Crystal	Theory	Hirshfeld partial charge on the Mo atom of the first product [e]	Length of the new germanium–chlorine bond in the second reaction product [Å]	MBO(Ge–Cl) for the new bond in the second product	q(Ge) (Hirshfeld, second product) [e]
MoOCl3 + GeH3Cl abstraction channel of the gas-phase MoOCl4 + GeH3 reaction	ωB97X-D3(BJ)	0.76	2.15	1.01	0.33